{"compound": "TaMo2ReS8", "space_group": "Pmm2", "system": "-1% biaxial strain in the (010) plane", "method": "PBE+D3(BJ)", "maximum first-shell bond length around sulfur [Å]": 2.440, "strain along the (010) plane normal [%]": 0.352}